Computed values

| compound | space group | functional | remark | mean electron effective mass [m_e] |
|---|---|---|---|---|
| Al6P2As3Sb | Cm | r²SCAN | doubtful | 0.32 |